Relaxed structures from a DFT study of Na on Mg's site in MgZnO2 (Pmc21)

They can include metastable forms and reference structures, such as a clean host or a free molecule. Learned potentials proposed many of the starting structures, and made any amorphous part.

A periodic cell (Mg15NaO32Zn16, charge -1), relaxed in r2SCAN:
64
Lattice="-6.5291 5.614 5.1527 -6.5291 5.614 -5.1527 -6.5291 -5.614 5.1527" pbc="T T T"
Mg -6.526 4.657 -2.549
O -8.172 3.745 -1.977
O -4.88 3.744 -1.977
O -9.798 6.524 -1.966
Mg -6.527 0.945 -0.016
Mg -9.776 0.963 0.002
Mg -3.275 0.963 0.002
Zn -8.174 3.734 0.006
Zn -4.878 3.733 0.007
Zn -11.409 3.763 0.003
Mg -9.781 6.577 -0.008
Zn -11.426 9.351 0.003
O -4.92 1.849 0.584
O -8.132 1.851 0.584
O -13.055 4.717 0.588
O -9.768 4.727 0.611
O -6.526 4.659 0.574
O -11.41 7.452 0.585
O -11.252 1.973 0.662
O -13.056 10.114 0.677
Mg -9.796 -0.951 2.569
Mg -6.526 -0.951 2.586
Mg -3.256 -0.95 2.569
Zn -14.676 1.874 2.584
Zn -11.433 1.873 2.583
Zn -8.167 1.86 2.569
Zn -4.886 1.86 2.568
Mg -6.526 4.637 2.551
Mg -13.055 4.663 2.556
Mg -9.789 4.663 2.575
Zn -14.69 7.487 2.567
Zn -11.422 7.486 2.566
O -8.164 -1.848 3.157
O -4.888 -1.848 3.157
O -13.054 0.919 3.228
O -9.783 0.909 3.187
O -6.526 0.924 3.18
O -8.164 3.741 3.156
O -4.888 3.742 3.156
O -14.682 3.78 3.172
O -11.428 3.779 3.171
O -16.314 6.535 3.183
O -13.056 6.533 3.168
O -9.798 6.535 3.182
Na -6.524 -4.652 5.141
Mg -9.8 0.961 5.145
Mg -6.527 0.971 5.149
Zn -11.426 3.757 5.15
Zn -8.172 -1.853 5.156
Mg -13.055 0.953 5.223
Zn -8.157 3.737 5.156
Zn -14.685 3.757 5.15
O -8.172 1.838 5.738
O -14.704 1.888 5.72
O -11.406 1.887 5.72
O -8.327 -3.643 5.815
O -9.813 -0.888 5.763
O -16.319 4.7 5.751
O -13.055 4.703 5.768
O -9.793 4.7 5.752
Mg -9.792 -0.951 7.727
Zn -14.692 1.874 7.728
Zn -11.418 1.875 7.727
O -13.054 0.912 8.076

A periodic cell (Mg15NaO32Zn16, charge +1), relaxed in r2SCAN:
64
Lattice="-6.5291 5.614 5.1527 -6.5291 5.614 -5.1527 -6.5291 -5.614 5.1527" pbc="T T T"
Mg -6.452 4.779 -2.397
O -8.121 3.785 -2.087
O -4.851 3.748 -1.971
O -9.849 6.513 -1.96
Zn -8.169 3.727 -0.085
Zn -11.448 4.107 -0.112
Mg -9.779 0.803 0.013
Mg -6.581 0.968 -0.005
Mg -3.339 1.002 0.002
Zn -4.872 3.72 0.005
Mg -9.811 6.616 -0.021
Zn -11.257 9.373 0.027
O -6.547 4.596 0.536
O -8.248 1.868 0.562
O -4.976 1.861 0.603
O -13.081 4.739 0.588
O -9.785 4.705 0.57
O -11.461 7.512 0.589
O -12.367 -0.349 0.858
O -11.57 0.952 0.905
Mg -3.248 -0.932 2.541
Zn -8.162 1.853 2.537
Mg -6.511 4.607 2.498
Mg -9.782 4.679 2.535
Mg -9.755 -0.956 2.584
Mg -6.54 -0.961 2.553
Zn -14.692 1.856 2.618
Zn -4.905 1.875 2.575
Mg -16.326 4.651 2.595
Mg -13.057 4.664 2.558
Zn -14.695 7.482 2.612
Zn -11.451 7.497 2.588
Zn -11.491 1.783 2.792
O -11.405 3.723 3.069
O -14.675 3.78 3.138
O -8.135 -1.868 3.213
O -4.883 -1.879 3.172
O -9.756 0.921 3.205
O -6.546 0.914 3.171
O -8.15 3.761 3.168
O -4.907 3.758 3.218
O -16.338 6.54 3.214
O -13.07 6.53 3.177
O -9.82 6.528 3.178
O -13.127 0.973 3.425
Na -6.735 -4.408 4.771
Zn -8.483 3.602 5.04
Mg -6.558 1.016 5.13
Zn -14.581 3.707 5.09
Zn -11.462 3.774 5.078
Zn -8.231 -1.852 5.195
Mg -9.788 0.927 5.156
Mg -13.073 0.95 5.432
O -14.759 1.888 5.712
O -11.354 1.929 5.672
O -13.02 4.717 5.747
O -9.822 4.732 5.73
O -9.84 -0.884 5.798
O -8.173 1.884 5.762
O -16.145 4.607 5.786
O -8.385 -3.64 5.856
Zn -14.781 1.919 7.664
Zn -11.377 1.869 7.656
O -13.07 0.925 7.778

A periodic cell (Mg15NaO32Zn16, atomic moments summing to 0.9 μB), relaxed in r2SCAN:
64
Lattice="-6.5291 5.614 5.1527 -6.5291 5.614 -5.1527 -6.5291 -5.614 5.1527" pbc="T T T"
Mg -6.531 4.644 -2.546
O -8.178 3.734 -1.978
O -4.885 3.734 -1.978
O -9.801 6.515 -1.976
Mg -9.781 0.944 -0.007
Mg -6.532 0.937 -0.016
Mg -3.284 0.944 -0.007
Zn -8.175 3.721 0
Zn -4.89 3.721 0.001
Zn -11.414 3.758 0.003
Mg -9.791 6.566 -0.011
Zn -11.435 9.336 0.001
O -8.146 1.845 0.585
O -4.918 1.844 0.585
O -6.533 4.646 0.571
O -13.061 4.698 0.583
O -9.778 4.706 0.605
O -11.419 7.443 0.582
O -11.262 1.967 0.672
O -13.061 10.118 0.672
Mg -9.8 -0.967 2.565
Mg -6.532 -0.968 2.583
Mg -3.263 -0.968 2.566
Zn -14.686 1.863 2.597
Zn -11.438 1.863 2.595
Zn -8.167 1.851 2.568
Zn -4.896 1.852 2.567
Mg -9.791 4.65 2.578
Mg -6.531 4.623 2.553
Mg -13.061 4.657 2.559
Zn -14.693 7.477 2.563
Zn -11.427 7.478 2.563
O -8.169 -1.863 3.165
O -4.895 -1.864 3.165
O -13.061 0.92 3.227
O -9.792 0.902 3.176
O -6.531 0.911 3.173
O -8.168 3.727 3.159
O -4.895 3.728 3.159
O -14.688 3.764 3.167
O -11.434 3.763 3.166
O -16.323 6.527 3.174
O -13.06 6.527 3.166
O -9.798 6.527 3.174
Na -6.537 -4.652 5.12
Mg -9.8 0.952 5.142
Mg -6.532 0.959 5.144
Zn -14.689 3.749 5.145
Zn -11.432 3.749 5.144
Zn -8.181 -1.855 5.157
Mg -13.061 0.947 5.237
Zn -8.158 3.723 5.154
O -8.173 1.831 5.735
O -14.716 1.88 5.715
O -11.405 1.88 5.714
O -16.329 4.684 5.745
O -9.792 4.684 5.745
O -8.336 -3.644 5.826
O -9.818 -0.907 5.758
O -13.06 4.691 5.764
Mg -9.801 -0.964 7.73
Zn -14.704 1.872 7.716
Zn -11.419 1.871 7.715
O -13.061 0.909 8.056

A periodic cell (Mg39NaO80Zn40, charge -1), relaxed in r2SCAN:
160
Lattice="13.0582 0 0 6.5291 5.614 -10.3053 6.5291 11.228 5.1527" pbc="T T T"
Mg 6.529 4.647 -7.721
Mg 9.788 4.661 -7.732
Mg 13.058 4.66 -7.733
Mg 16.328 4.661 -7.731
Zn 8.16 7.484 -7.732
Zn 11.415 7.471 -7.734
Zn 14.702 7.47 -7.733
Zn 17.955 7.484 -7.731
Mg 9.784 10.261 -7.736
Mg 13.058 10.261 -7.728
Mg 16.332 10.261 -7.735
Mg 19.587 10.266 -7.733
O 6.529 6.526 -7.112
O 9.802 6.519 -7.099
O 13.058 6.529 -7.124
O 16.314 6.519 -7.098
O 11.421 9.36 -7.144
O 14.695 9.359 -7.144
O 17.961 9.38 -7.11
O 21.213 9.38 -7.111
O 13.058 12.133 -7.127
O 16.331 12.136 -7.123
O 19.587 12.142 -7.119
O 22.843 12.136 -7.123
Zn 11.42 3.757 -5.157
Zn 14.697 3.757 -5.156
Mg 13.059 6.571 -5.155
Zn 11.424 9.36 -5.157
Zn 14.693 9.36 -5.156
Mg 13.059 12.183 -5.152
Mg 16.336 12.164 -5.151
Mg 22.84 12.164 -5.151
Zn 14.689 14.953 -5.152
Zn 24.488 14.953 -5.152
Zn 4.893 3.75 -5.135
Zn 8.167 3.749 -5.135
Mg 6.53 6.565 -5.149
Mg 9.794 6.571 -5.14
Mg 16.324 6.571 -5.14
Zn 8.151 9.357 -5.136
Zn 17.966 9.357 -5.135
Mg 19.588 12.176 -5.145
Zn 17.952 14.962 -5.148
Zn 21.224 14.962 -5.147
O 13.058 4.702 -4.552
O 8.159 7.472 -4.553
O 11.43 7.479 -4.561
O 14.688 7.479 -4.561
O 17.959 7.471 -4.553
O 13.058 10.304 -4.55
O 11.408 13.048 -4.567
O 14.71 13.048 -4.568
O 17.96 13.079 -4.553
O 21.216 13.079 -4.553
O 16.33 15.917 -4.554
O 19.588 15.915 -4.555
O 22.846 15.916 -4.553
O 6.53 4.696 -4.53
O 9.792 4.705 -4.531
O 16.325 4.705 -4.531
O 9.792 10.298 -4.542
O 16.325 10.297 -4.542
O 19.588 10.317 -4.513
O 13.059 15.723 -4.488
Zn 4.897 1.87 -2.57
Zn 8.161 1.87 -2.57
Zn 11.424 1.876 -2.58
Zn 14.692 1.877 -2.58
Mg 6.529 4.657 -2.56
Mg 9.792 4.662 -2.562
Mg 13.058 4.655 -2.576
Mg 16.324 4.662 -2.562
Zn 8.158 7.484 -2.568
Zn 11.428 7.485 -2.575
Zn 14.688 7.486 -2.575
Zn 17.959 7.484 -2.568
Mg 9.796 10.273 -2.575
Mg 13.058 10.279 -2.581
Mg 16.319 10.274 -2.575
Zn 11.425 13.107 -2.586
Zn 14.689 13.107 -2.586
Zn 17.96 13.095 -2.554
Zn 21.214 13.095 -2.554
Mg 19.587 10.282 -2.54
O 4.898 3.752 -1.98
O 8.161 3.752 -1.979
O 11.423 3.766 -1.993
O 14.693 3.766 -1.993
O 6.529 6.53 -1.96
O 9.795 6.54 -1.969
O 13.058 6.535 -1.973
O 16.321 6.541 -1.969
O 8.169 9.366 -1.987
O 11.43 9.37 -1.987
O 14.686 9.37 -1.987
O 17.947 9.366 -1.988
O 9.798 12.141 -1.974
O 13.057 12.148 -1.974
O 16.317 12.141 -1.975
O 11.416 14.976 -1.963
O 14.701 14.975 -1.963
O 17.954 14.986 -1.997
O 21.22 14.986 -1.996
O 19.587 12.149 -1.93
Mg 6.53 0.943 -0.007
Mg 3.284 0.957 -0.002
Mg 9.776 0.957 -0.001
Na 13.057 0.968 -0.012
Zn 4.888 3.739 0.016
Zn 8.171 3.739 0.017
Zn 11.417 3.755 0.004
Zn 14.699 3.755 0.004
Mg 6.53 6.567 0.012
Mg 9.792 6.585 0.003
Mg 13.059 6.576 -0.002
Mg 16.326 6.585 0.002
Zn 8.168 9.361 0.003
Zn 11.426 9.368 0.003
Zn 14.69 9.368 0.002
Zn 17.949 9.361 0.002
Mg 9.802 12.192 -0.004
Mg 13.059 12.191 -0.002
Mg 16.315 12.191 -0.005
Mg 19.588 12.193 0.072
O 4.925 1.856 0.587
O 8.135 1.855 0.588
O 3.285 4.733 0.604
O 6.529 4.695 0.607
O 9.774 4.733 0.605
O 13.058 4.718 0.602
O 8.16 7.479 0.59
O 11.428 7.485 0.586
O 14.689 7.486 0.586
O 17.957 7.48 0.59
O 9.797 10.318 0.604
O 13.058 10.318 0.602
O 16.319 10.318 0.604
O 19.587 10.284 0.575
O 11.433 13.09 0.593
O 14.685 13.09 0.593
O 17.928 13.111 0.56
O 21.248 13.111 0.56
O 1.809 1.967 0.658
O 11.25 1.967 0.659
Zn 4.893 7.47 2.583
Zn 8.166 7.47 2.583
Zn 11.427 7.477 2.578
Zn 14.688 7.477 2.578
Mg 6.529 10.248 2.558
Mg 9.793 10.273 2.581
Mg 13.058 10.268 2.574
Mg 16.323 10.272 2.581
O 19.587 12.137 2.923
O 8.171 9.351 3.152
O 11.429 9.36 3.163
O 14.688 9.36 3.164
O 17.945 9.351 3.152
O 9.803 12.143 3.173
O 13.058 12.136 3.175
O 16.313 12.142 3.174

A periodic cell (Mg15NaO32Zn16, charge -1), relaxed in HSE06:
64
Lattice="-6.5291 5.614 5.1527 -6.5291 5.614 -5.1527 -6.5291 -5.614 5.1527" pbc="T T T"
Mg -6.526 4.652 -2.548
O -8.174 3.746 -1.973
O -4.878 3.745 -1.973
O -9.796 6.52 -1.969
Mg -6.525 0.949 -0.015
Mg -9.778 0.967 0.001
Mg -3.274 0.967 0.002
Zn -8.173 3.727 0.008
Zn -4.88 3.728 0.008
Zn -11.405 3.76 0.008
Mg -13.055 6.585 -0.001
Mg -9.782 6.575 -0.011
Zn -11.431 9.346 0.007
O -8.132 1.846 0.59
O -4.919 1.847 0.59
O -13.056 4.713 0.586
O -9.762 4.729 0.61
O -6.526 4.661 0.568
O -11.407 7.446 0.589
O -11.257 1.969 0.663
O -13.055 10.121 0.678
Mg -6.526 4.636 2.547
Mg -9.795 -0.955 2.571
Mg -6.526 -0.956 2.586
Mg -3.258 -0.954 2.57
Zn -14.68 1.879 2.583
Zn -11.431 1.88 2.584
Zn -8.167 1.862 2.573
Zn -4.885 1.861 2.573
Mg -13.055 4.664 2.556
Mg -9.79 4.66 2.575
Zn -14.69 7.489 2.567
Zn -11.42 7.489 2.567
O -8.163 -1.85 3.162
O -4.889 -1.85 3.163
O -13.056 0.92 3.22
O -9.784 0.907 3.183
O -6.526 0.919 3.18
O -8.163 3.744 3.159
O -4.889 3.743 3.16
O -14.681 3.783 3.177
O -11.43 3.783 3.178
O -16.317 6.534 3.178
O -13.055 6.534 3.167
O -9.793 6.534 3.179
Na -6.526 -4.649 5.133
Mg -9.8 0.962 5.142
Zn -8.177 -1.854 5.16
Mg -13.055 0.957 5.223
Zn -8.151 3.732 5.159
Zn -14.689 3.762 5.152
Zn -11.422 3.762 5.153
O -8.174 1.832 5.741
O -14.707 1.89 5.713
O -11.403 1.89 5.714
O -8.324 -3.644 5.815
O -9.819 -0.885 5.763
O -16.325 4.704 5.751
O -13.056 4.706 5.766
O -9.785 4.703 5.751
Mg -9.792 -0.954 7.728
Zn -14.691 1.877 7.719
Zn -11.419 1.877 7.719
O -13.055 0.909 8.064

A periodic cell (Mg15NaO32Zn16, net moment 1 μB), relaxed in HSE06 with forces of up to 0.13 eV/Å left:
64
Lattice="-6.5291 5.614 5.1527 -6.5291 5.614 -5.1527 -6.5291 -5.614 5.1527" pbc="T T T"
Mg -6.526 4.644 -2.59
Mg -9.773 4.672 -2.572
O -8.159 3.747 -1.969
O -4.891 3.747 -1.969
O -9.785 6.53 -1.958
Mg -6.526 0.95 -0.001
Mg -9.759 0.961 0.012
Mg -3.291 0.961 0.011
Zn -8.172 3.733 0.01
Zn -4.879 3.733 0.011
Zn -11.404 3.776 0.012
Mg -13.055 6.588 0.015
Mg -9.781 6.573 -0.001
Zn -11.409 9.335 0.012
Na -13.054 0.974 0.061
O -8.127 1.86 0.601
O -4.924 1.86 0.6
O -11.25 1.973 0.633
O -13.054 4.712 0.596
O -9.761 4.728 0.613
O -6.526 4.702 0.6
O -11.4 7.447 0.605
O -13.055 10.121 0.628
Mg -9.807 -0.941 2.581
Mg -6.525 -0.937 2.595
Zn -14.689 1.88 2.555
Zn -11.42 1.88 2.555
Zn -8.17 1.853 2.583
Zn -4.881 1.852 2.582
Mg -6.525 4.534 2.551
Mg -16.31 4.651 2.575
Mg -13.055 4.658 2.567
Mg -9.799 4.65 2.577
Zn -14.675 7.487 2.58
Zn -11.434 7.487 2.58
O -8.164 -1.843 3.161
O -4.887 -1.844 3.161
O -13.054 0.916 3.164
O -9.795 0.917 3.196
O -6.525 0.93 3.195
O -8.175 3.742 3.166
O -4.876 3.741 3.167
O -14.679 3.764 3.186
O -11.431 3.764 3.186
O -16.315 6.525 3.186
O -13.054 6.526 3.181
O -9.794 6.525 3.184
Mg -13.055 0.953 5.127
Zn -8.175 -1.838 5.165
Mg -9.799 0.959 5.154
Zn -8.172 3.722 5.165
Zn -14.678 3.767 5.155
Zn -11.431 3.767 5.155
O -14.673 1.872 5.749
O -11.437 1.873 5.749
O -8.329 -3.642 5.785
O -9.819 -0.887 5.764
O -8.179 1.834 5.758
O -16.311 4.695 5.761
O -13.054 4.702 5.777
O -9.799 4.696 5.761
Zn -14.786 1.929 7.709
Zn -11.322 1.928 7.709
O -13.054 0.926 8.045

A periodic cell (Mg15NaO32Zn16, charge +1), relaxed in HSE06:
64
Lattice="-6.5291 5.614 5.1527 -6.5291 5.614 -5.1527 -6.5291 -5.614 5.1527" pbc="T T T"
Mg -6.45 4.781 -2.387
O -8.123 3.788 -2.083
O -4.853 3.745 -1.966
O -9.851 6.515 -1.958
Zn -8.173 3.726 -0.084
Zn -11.448 4.119 -0.12
Mg -9.775 0.8 0.011
Mg -6.577 0.966 -0.003
Mg -3.333 1.005 0.004
Zn -4.874 3.715 0.006
Mg -9.813 6.615 -0.018
Zn -11.247 9.375 0.017
O -6.549 4.594 0.533
O -8.246 1.865 0.561
O -4.973 1.857 0.606
O -13.078 4.741 0.589
O -9.79 4.703 0.574
O -11.462 7.518 0.589
O -12.348 -0.336 0.869
O -11.575 0.934 0.895
Mg -3.249 -0.929 2.542
Zn -8.167 1.851 2.535
Mg -6.511 4.61 2.494
Mg -9.787 4.68 2.54
Mg -9.76 -0.959 2.586
Mg -6.544 -0.958 2.556
Zn -14.698 1.862 2.617
Zn -4.908 1.876 2.576
Mg -16.324 4.656 2.59
Mg -13.056 4.667 2.561
Zn -14.692 7.488 2.607
Zn -11.448 7.497 2.587
Zn -11.491 1.774 2.796
O -11.408 3.717 3.07
O -14.676 3.785 3.139
O -8.137 -1.873 3.211
O -4.886 -1.876 3.171
O -9.758 0.917 3.208
O -6.55 0.917 3.172
O -8.151 3.762 3.165
O -4.906 3.762 3.213
O -16.335 6.544 3.212
O -13.07 6.533 3.178
O -9.817 6.528 3.178
O -13.131 0.975 3.424
Na -6.749 -4.424 4.779
Zn -8.491 3.593 5.031
Mg -6.556 1.017 5.132
Zn -14.582 3.708 5.09
Zn -11.459 3.775 5.08
Zn -8.228 -1.853 5.193
Mg -9.788 0.922 5.158
Mg -13.074 0.949 5.436
O -14.76 1.888 5.708
O -11.351 1.929 5.672
O -13.018 4.714 5.748
O -9.817 4.732 5.728
O -9.839 -0.886 5.794
O -8.173 1.884 5.758
O -16.142 4.608 5.785
O -8.382 -3.638 5.854
Zn -14.779 1.916 7.656
Zn -11.378 1.871 7.653
O -13.07 0.925 7.788

A periodic cell (Mg15NaO32Zn16, net moment 1 μB), relaxed in HSE06:
64
Lattice="-6.5291 5.614 5.1527 -6.5291 5.614 -5.1527 -6.5291 -5.614 5.1527" pbc="T T T"
Mg -6.532 4.638 -2.55
O -8.178 3.733 -1.978
O -4.886 3.733 -1.977
O -9.796 6.512 -1.979
Mg -9.766 0.927 -0.015
Mg -6.532 0.938 -0.009
Mg -3.295 0.931 -0.013
Zn -8.168 3.719 -0.004
Zn -4.894 3.719 -0.003
Zn -11.41 3.788 -0.008
Mg -9.792 6.561 -0.01
Zn -11.444 9.331 0.003
O -8.154 1.845 0.592
O -4.912 1.844 0.592
O -6.532 4.646 0.567
O -13.061 4.691 0.589
O -9.777 4.699 0.609
O -11.417 7.433 0.582
O -11.251 1.988 0.688
O -13.06 10.13 0.676
Mg -9.803 -0.972 2.56
Mg -6.532 -0.969 2.579
Mg -3.26 -0.971 2.559
Zn -14.692 1.866 2.622
Zn -11.433 1.866 2.626
Zn -8.163 1.852 2.575
Zn -4.9 1.852 2.575
Mg -6.532 4.63 2.551
Mg -13.063 4.666 2.567
Mg -9.786 4.654 2.585
Zn -14.694 7.477 2.56
Zn -11.428 7.477 2.561
O -8.171 -1.866 3.166
O -4.893 -1.866 3.166
O -13.061 0.927 3.217
O -9.798 0.9 3.171
O -6.532 0.906 3.177
O -8.165 3.728 3.157
O -4.898 3.728 3.157
O -14.689 3.764 3.161
O -11.435 3.764 3.159
O -16.327 6.528 3.177
O -13.062 6.53 3.174
O -9.795 6.528 3.177
Na -6.532 -4.662 5.115
Zn -8.184 -1.83 5.146
Mg -9.801 0.948 5.141
Mg -6.532 0.957 5.149
Zn -14.692 3.751 5.144
Zn -11.431 3.753 5.142
Mg -13.061 0.943 5.241
Zn -8.149 3.719 5.155
O -8.177 1.821 5.734
O -14.716 1.878 5.699
O -11.407 1.879 5.697
O -16.332 4.683 5.743
O -9.792 4.684 5.742
O -8.338 -3.629 5.839
O -9.818 -0.912 5.76
O -13.061 4.69 5.761
Mg -9.806 -0.961 7.736
Zn -14.701 1.867 7.699
Zn -11.42 1.867 7.696
O -13.06 0.912 8.06

A periodic cell (Mg15NaO32Zn16, charge +1), relaxed in DD-RSH-CAM with forces of up to 0.10 eV/Å left:
64
Lattice="-6.5291 5.614 5.1527 -6.5291 5.614 -5.1527 -6.5291 -5.614 5.1527" pbc="T T T"
Mg -6.444 4.782 -2.377
O -8.122 3.793 -2.074
O -4.855 3.747 -1.956
O -9.848 6.52 -1.953
Zn -8.176 3.726 -0.072
Zn -11.449 4.151 -0.142
Mg -9.76 0.783 0.007
Mg -6.569 0.959 -0.009
Mg -3.329 1 0.001
Zn -4.878 3.711 0.014
Mg -9.801 6.615 -0.019
Zn -11.238 9.376 0.011
O -6.549 4.596 0.543
O -4.968 1.846 0.601
O -8.237 1.852 0.559
O -9.793 4.715 0.574
O -13.079 4.754 0.589
O -11.457 7.513 0.581
O -12.308 -0.332 0.897
O -11.554 0.913 0.904
Mg -3.24 -0.916 2.538
Zn -8.172 1.845 2.535
Mg -6.516 4.623 2.493
Mg -9.8 4.689 2.534
Mg -9.769 -0.955 2.584
Mg -6.553 -0.947 2.554
Zn -14.702 1.868 2.613
Zn -4.91 1.873 2.574
Mg -13.062 4.671 2.556
Zn -14.69 7.492 2.606
Zn -11.446 7.5 2.585
Zn -11.484 1.77 2.808
O -11.414 3.724 3.082
O -14.682 3.792 3.137
O -8.144 -1.863 3.199
O -4.885 -1.853 3.152
O -9.758 0.912 3.222
O -6.55 0.92 3.179
O -8.165 3.763 3.151
O -4.906 3.766 3.204
O -16.337 6.546 3.213
O -13.068 6.533 3.177
O -9.818 6.529 3.176
O -13.127 0.97 3.415
Na -6.743 -4.468 4.812
Zn -8.512 3.58 5.014
Mg -6.563 1.021 5.135
Zn -14.589 3.709 5.092
Zn -11.467 3.775 5.092
Zn -8.225 -1.853 5.187
Mg -9.792 0.908 5.162
Mg -13.077 0.942 5.423
O -14.753 1.884 5.709
O -11.354 1.918 5.666
O -9.824 4.727 5.727
O -8.383 -3.641 5.844
O -9.835 -0.892 5.794
O -8.185 1.878 5.753
O -16.142 4.603 5.787
O -13.027 4.715 5.75
Zn -11.384 1.878 7.648
Mg -9.799 -0.947 7.734
Zn -14.769 1.914 7.659
O -13.07 0.928 7.806

A periodic cell (Mg15NaO32Zn16, net moment 1 μB), relaxed in DD-RSH-CAM with forces of up to 0.14 eV/Å left:
64
Lattice="-6.5291 5.614 5.1527 -6.5291 5.614 -5.1527 -6.5291 -5.614 5.1527" pbc="T T T"
Mg -6.542 4.629 -2.554
O -8.195 3.733 -1.983
O -4.89 3.741 -1.98
O -9.812 6.506 -1.95
Mg -9.672 0.86 -0.063
Zn -11.429 3.916 -0.068
Mg -6.524 0.939 -0.012
Mg -3.284 0.96 0.003
Zn -8.164 3.721 -0.007
Zn -4.892 3.718 0.002
Mg -9.781 6.559 0.002
Zn -11.438 9.314 -0.002
O -8.152 1.836 0.587
O -4.927 1.838 0.587
O -6.537 4.647 0.577
O -13.07 4.699 0.592
O -9.785 4.689 0.611
O -11.418 7.418 0.582
O -11.168 2.012 0.706
O -13.049 10.111 0.679
Mg -3.258 -0.945 2.547
Mg -6.531 4.635 2.548
Mg -9.8 -0.969 2.574
Mg -6.546 -0.951 2.563
Zn -4.895 1.849 2.571
Zn -14.717 1.868 2.585
Zn -8.154 1.858 2.58
Mg -13.074 4.668 2.565
Mg -9.788 4.671 2.583
Zn -14.685 7.478 2.555
Zn -11.424 7.479 2.567
Zn -11.449 1.862 2.8
O -4.898 -1.858 3.139
O -8.164 -1.858 3.154
O -13.076 0.9 3.211
O -9.792 0.904 3.176
O -6.533 0.905 3.188
O -8.171 3.739 3.154
O -4.898 3.732 3.154
O -14.692 3.769 3.173
O -11.434 3.774 3.159
O -16.33 6.525 3.16
O -13.061 6.529 3.176
O -9.798 6.53 3.184
Na -6.589 -4.7 5.118
Zn -8.202 -1.864 5.15
Mg -9.788 0.931 5.143
Zn -14.689 3.729 5.148
Mg -13.076 0.922 5.221
Mg -6.546 0.96 5.152
Zn -8.15 3.727 5.156
Zn -11.428 3.777 5.157
O -8.183 1.829 5.733
O -14.707 1.864 5.714
O -11.411 1.874 5.66
O -9.791 4.694 5.739
O -8.325 -3.655 5.813
O -9.827 -0.9 5.762
O -16.33 4.674 5.758
O -13.067 4.695 5.754
Mg -9.804 -0.971 7.717
Zn -14.697 1.866 7.717
Zn -11.424 1.864 7.666
O -13.047 0.911 8.074

A periodic cell (Mg15NaO32Zn16, charge -1), relaxed in DD-RSH-CAM:
64
Lattice="-6.5291 5.614 5.1527 -6.5291 5.614 -5.1527 -6.5291 -5.614 5.1527" pbc="T T T"
Mg -6.526 4.654 -2.549
O -8.177 3.749 -1.977
O -4.876 3.749 -1.977
O -9.801 6.521 -1.962
Mg -6.525 0.944 -0.011
Mg -9.774 0.961 0.005
Mg -3.279 0.961 0.005
Zn -8.169 3.73 0.006
Zn -4.883 3.731 0.007
Zn -11.4 3.76 0.009
Mg -13.055 6.571 0.002
Mg -9.783 6.566 -0.008
Zn -11.431 9.343 0.008
O -8.13 1.844 0.586
O -4.921 1.846 0.587
O -13.056 4.706 0.595
O -9.761 4.726 0.616
O -6.527 4.664 0.572
O -11.409 7.44 0.585
O -11.247 1.967 0.658
O -13.055 10.11 0.686
Mg -6.526 4.651 2.545
Mg -9.793 -0.946 2.573
Mg -6.526 -0.949 2.585
Mg -3.26 -0.946 2.572
Zn -14.688 1.881 2.58
Zn -11.423 1.881 2.581
Zn -8.164 1.862 2.573
Zn -4.888 1.862 2.573
Mg -16.323 4.67 2.578
Mg -13.055 4.673 2.561
Mg -9.788 4.67 2.578
Zn -14.69 7.488 2.567
Zn -11.42 7.488 2.567
O -8.162 -1.847 3.157
O -4.89 -1.847 3.158
O -13.056 0.922 3.212
O -9.78 0.908 3.19
O -6.526 0.918 3.187
O -8.161 3.749 3.155
O -4.892 3.748 3.155
O -14.682 3.788 3.172
O -11.429 3.789 3.173
O -16.317 6.537 3.185
O -13.055 6.537 3.175
O -9.792 6.537 3.185
Na -6.526 -4.658 5.137
Mg -9.799 0.953 5.144
Zn -8.181 -1.854 5.161
Mg -13.054 0.952 5.212
Zn -8.15 3.729 5.16
Zn -14.689 3.762 5.151
Zn -11.421 3.762 5.152
O -8.172 1.826 5.737
O -14.707 1.884 5.702
O -11.403 1.885 5.702
O -8.335 -3.647 5.81
O -9.82 -0.887 5.769
O -16.324 4.702 5.758
O -13.056 4.705 5.769
O -9.786 4.701 5.757
Zn -14.691 1.876 7.71
Zn -11.419 1.876 7.71
O -13.056 0.916 8.063

A periodic cell (Mg15NaO32Zn16, net moment 1 μB), relaxed in DD-RSH-CAM:
64
Lattice="-6.5291 5.614 5.1527 -6.5291 5.614 -5.1527 -6.5291 -5.614 5.1527" pbc="T T T"
Mg -6.526 4.644 -2.582
Mg -9.772 4.69 -2.572
O -8.168 3.749 -1.976
O -4.883 3.749 -1.977
O -9.781 6.534 -1.955
Mg -6.525 0.942 -0.001
Mg -9.755 0.953 0.013
Mg -3.296 0.952 0.014
Zn -8.172 3.736 0.006
Zn -4.878 3.736 0.006
Zn -11.401 3.777 0.021
Mg -13.054 6.575 0.011
Mg -9.777 6.56 -0.004
Zn -11.413 9.333 0.015
Na -13.055 0.964 0.132
O -8.123 1.856 0.597
O -4.927 1.856 0.598
O -11.236 1.968 0.63
O -13.055 4.71 0.604
O -9.761 4.725 0.62
O -6.525 4.695 0.603
O -11.398 7.44 0.596
O -13.054 10.105 0.649
Mg -6.526 4.503 2.531
Mg -9.808 -0.925 2.581
Mg -6.525 -0.938 2.591
Zn -8.173 1.843 2.582
Zn -4.878 1.843 2.582
Zn -14.693 1.891 2.556
Zn -11.416 1.891 2.556
Mg -16.319 4.664 2.58
Mg -13.054 4.666 2.569
Mg -9.79 4.665 2.58
Zn -14.663 7.485 2.575
Zn -11.446 7.485 2.575
O -8.169 -1.834 3.162
O -4.881 -1.834 3.162
O -13.054 0.918 3.165
O -9.799 0.92 3.196
O -6.525 0.925 3.195
O -8.171 3.736 3.161
O -4.881 3.737 3.16
O -14.683 3.779 3.177
O -11.425 3.778 3.177
O -16.303 6.533 3.191
O -13.054 6.526 3.187
O -9.806 6.534 3.192
Mg -13.054 0.945 5.126
Mg -9.802 0.945 5.147
Zn -8.18 -1.837 5.174
Zn -8.167 3.719 5.167
Zn -14.679 3.767 5.151
Zn -11.431 3.767 5.151
O -8.182 1.825 5.749
O -14.676 1.869 5.737
O -11.432 1.868 5.737
O -8.344 -3.645 5.782
O -9.819 -0.888 5.774
O -16.313 4.692 5.769
O -13.055 4.702 5.779
O -9.797 4.691 5.769
Zn -14.849 1.962 7.685
Zn -11.26 1.963 7.685
O -13.054 0.921 8.05
